Simulation summary

With HISS, we obtain for C_O + H near the interface of amorphous Al₂O₃ on amorphous InGaZnO₄ (in the amorphous InGaZnO₄, 1.2 Å away from interface 1) (remark: one site in one model; a metastable level in HSE06; the passivant doesn't stay bonded at the defect; includes a wider rearrangement of the stack; an unsure charge correction; its depth differs with its charge; the same calculation in HSE06 missed its lab check) a +6/+5 trap level above the valence band edge of amorphous InGaZnO₄ of 1.40 eV.
Calculations on an In atom (neighbours O at 2.11, 2.14, 2.16, 2.24, 2.34 and 2.36 Å; nearest metal Ga at 3.14 Å; 3.28 Å from the defect) at interstitial H (charge +1; as a hydroxyl; nearest metals Ga at 2.3 Å, Ga at 2.5 Å, In at 2.8 Å, Ga at 2.8 Å and In at 3.3 Å) in amorphous In-Ga-O with In:Ga = 1:5 with HSE06 on r2SCAN geometries (remark: such values missed their lab check, which had only other elements; a learned potential made the glass; includes a lasting rearrangement of the glass) yield a ¹¹⁵In quadrupole coupling C_Q (eQV_zz/h) of 259 MHz and an EFG asymmetry parameter η of 0.79.